First-principles data

Task: estimate the MS2 result for Zr2NbSi2 [P4/mbm, No. 127].
Answer: density of electronic states g(E) within roughly 0.2 eV on either side of the Fermi level 0.405 states/eV per atom

Q: What does DFT (LDA) give for Y2Li2In [P4/mbm, No. 127] (lattice parameters set to Y2Cu2In values)?
A: The density of electronic states g(E) within roughly 0.2 eV on either side of the Fermi level is 1.226 states/eV per atom.

Task: estimate the DFT-r2SCAN result for W2Ru5Cu [Amm2, No. 38].
Answer: density of electronic states g(E) within roughly 0.2 eV on either side of the Fermi level 0.754 states/eV per atom, Hill shear modulus 148.8 GPa, Hill-averaged Young's modulus 385.6 GPa, VRH Poisson's ratio 0.295, longitudinal sound velocity v_l (polycrystalline) 6.036 km/s and shear sound speed (polycrystalline) 3.252 km/s

Task: estimate the DFT-PBEsol result for TaRuCu4 [F-43m, No. 216].
Answer: density of electronic states g(E) within roughly 0.2 eV on either side of the Fermi level 0.631 states/eV per atom, Hill shear modulus 87.42 GPa, Hill-averaged Young's modulus 232.3 GPa, C11 370.1 GPa, C12 154.2 GPa and C44 75.88 GPa

Task: estimate the DFT-PBEsol result for V4Mn [I4/m].
Answer: density of electronic states g(E) within roughly 0.2 eV on either side of the Fermi level 1.063 states/eV per atom

Q: What does DFT-PBEsol give for LaCo6As2 [P4/mmm, No. 123]?
A: The density of electronic states g(E) within roughly 0.2 eV on either side of the Fermi level is 0.900 states/eV per atom, the degree of spin polarisation around E_F is -53.66 %, the maximum site-projected spin moment is 1.843 μ_B, the spin-orbit-induced magnetic anisotropy energy (positive for an easy axis) is -0.086 meV per atom, the K_u is -0.985 MJ/m³ and the μ_orb of the most magnetic element is 0.056 μ_B.

Task: estimate the DFT-PBEsol result for AgCu5P [P4/mmm, No. 123].
Answer: density of electronic states g(E) within roughly 0.2 eV on either side of the Fermi level 0.338 states/eV per atom

Q: What does r2SCAN+D3(BJ) give for HfNbS4 [C2/m]?
A: The density of electronic states g(E) within roughly 0.2 eV on either side of the Fermi level is 0.404 states/eV per atom.

Q: What does DFT-r2SCAN give for TaW2 [Fd-3m, No. 227]?
A: The density of electronic states g(E) within roughly 0.2 eV on either side of the Fermi level is 0.768 states/eV per atom, the Hill shear modulus is 95.11 GPa, the Hill-averaged Young's modulus is 255.5 GPa, the C11 is 366.1 GPa, the C12 is 224.8 GPa and the C44 is 116.1 GPa.

Task: estimate the DFT (LDA) result for Mn5Ni [Amm2, No. 38] (uniaxially strained by +3% along [010]).
Answer: density of electronic states g(E) within roughly 0.2 eV on either side of the Fermi level 1.316 states/eV per atom

Q: What does HSE06+D3(BJ) give for Hf2TiTe6 [C2/m, No. 12]?
A: The density of electronic states g(E) within roughly 0.2 eV on either side of the Fermi level is 0.138 states/eV per atom.

Q: What does r2SCAN+rVV10 give for Ta3W3Ti2 [Immm, No. 71]?
A: The density of electronic states g(E) within roughly 0.2 eV on either side of the Fermi level is 0.996 states/eV per atom.

Q: What does DFT-HSE06 give for TiWMoCo [Imm2, No. 44] (remark: doubtful: the cells may be in different spin or electronic states, so their differences needn't come from the stated change)?
A: The density of electronic states g(E) within roughly 0.2 eV on either side of the Fermi level is 0.564 states/eV per atom.

Task: estimate the DFT-r2SCAN result for AlMo [C2/m].
Answer: density of electronic states g(E) within roughly 0.2 eV on either side of the Fermi level 0.580 states/eV per atom, Hill shear modulus 78.23 GPa, Hill-averaged Young's modulus 205.2 GPa, VRH Poisson's ratio 0.311, longitudinal sound velocity v_l (polycrystalline) 6.522 km/s and shear sound speed (polycrystalline) 3.414 km/s

Q: What does LAK give for Y3PSb2 [P-3m1] (+1.5% biaxial strain in the (0001) plane, other dimensions held)?
A: The density of electronic states g(E) within roughly 0.2 eV on either side of the Fermi level is 0.115 states/eV per atom.

Q: What does WC give for Mn2NiIn3 [P4/mmm, No. 123]?
A: The density of electronic states g(E) within roughly 0.2 eV on either side of the Fermi level is 0.654 states/eV per atom, the degree of spin polarisation around E_F is -11.39 % and the maximum site-projected spin moment is 3.005 μ_B.

Q: What does AM05 give for La4PtZn2Pd [Pmm2, No. 25]?
A: The density of electronic states g(E) within roughly 0.2 eV on either side of the Fermi level is 1.023 states/eV per atom.

Q: What does LDA+U+SOC give for GdCuSi [P63/mmc, No. 194]?
A: The density of electronic states g(E) within roughly 0.2 eV on either side of the Fermi level is 0.395 states/eV per atom, the maximum site-projected spin moment is 6.877 μ_B and the largest magnitude of the atomic orbital moment μ_L is 0.008 μ_B.

Q: What does mBEEF give for double perovskite Pb2FeMoO6 (lattice parameters set to Ba2FeMoO6 values)?
A: The density of electronic states g(E) within roughly 0.2 eV on either side of the Fermi level is 0.216 states/eV per atom, the degree of spin polarisation around E_F is -100 % and the maximum site-projected spin moment is 3.941 μ_B.

Q: What does DFT-PBEsol give for Mn6ZnSnN2 [P4/mmm, No. 123] (uniaxially strained by +1% along [100])?
A: The density of electronic states g(E) within roughly 0.2 eV on either side of the Fermi level is 0.770 states/eV per atom, the degree of spin polarisation around E_F is -28.29 %, the maximum site-projected spin moment is 1.076 μ_B, the strain energy per atom is 1.355 meV per atom and the uniaxial normal stress (compression negative) is 3.911 GPa.

Task: estimate the DFT-PBEsol result for Nb8Os [I4/mmm].
Answer: density of electronic states g(E) within roughly 0.2 eV on either side of the Fermi level 0.947 states/eV per atom

Q: What does r2SCAN+SOC give for MnPt6In [P4/mmm, No. 123] ([110], [001] shear strain component = +5.4%)?
A: The density of electronic states g(E) within roughly 0.2 eV on either side of the Fermi level is 0.732 states/eV per atom, the maximum site-projected spin moment is 4.031 μ_B and the largest magnitude of the atomic orbital moment μ_L is 0.019 μ_B.

Task: estimate the DFT-r2SCAN result for hexagonal Mn3Sn (under 2 GPa).
Answer: density of electronic states g(E) within roughly 0.2 eV on either side of the Fermi level 0.762 states/eV per atom, degree of spin polarisation around E_F -49.94 %, Hill shear modulus 59.39 GPa, Hill-averaged Young's modulus 138.5 GPa, C11 137.0 GPa and C12 31.62 GPa

Task: estimate the HISS result for VAg2 [Immm, No. 71] (remark: not the ground state; doubtful).
Answer: density of electronic states g(E) within roughly 0.2 eV on either side of the Fermi level 0.515 states/eV per atom and mean Fermi velocity ⟨v_F⟩ 4.388 10⁵ m/s